Simulation summary

With HSE06 on r²SCAN geometries, we obtain for an In atom (bonded to 5 O at 2.01 to 2.35 Å) in amorphous InGaZnO4 with a low mass density of 4.75 g cm⁻³ (defect-free, quenched sample 2) (remark: such values missed their lab check, which had only other elements; a learned potential made the glass) a quadrupole coupling C_Q of ¹¹⁵In of -203 MHz.